A Co-for-Pd substitution in tetragonal RhPdGa [I4mm, No. 107] (site fraction 1/9) was studied in DFT-HSE06, where its density of states within about 0.4 eV of the Fermi level equals 0.407 states/eV per atom, its spin polarisation near the Fermi level equals -2.77 %, its net spin moment of the cell equals 2.248 μB and its largest spin moment on one atom equals 2.064 μB. Within DFT (LDA), Sc2HfN3 [P-3m1] is found to have a density of states within about 0.4 eV of the Fermi level of 0.181 states/eV per atom. Within MGGAC, a Pb-for-Ga substitution (site 3 of 3) in orthorhombic Ba2MgGa4Al3 [C222, No. 21] (site fraction 1/12) is found to have a density of states within about 0.4 eV of the Fermi level of 0.246 states/eV per atom. Within optB86b-vdW, a neutral P-on-As antisite defect (site 1 of 3) in trigonal InAl5P3As3 [P3m1, No. 156] (36 atoms per supercell) is found to have a density of states within about 0.4 eV of the Fermi level of 0.252 states/eV per atom.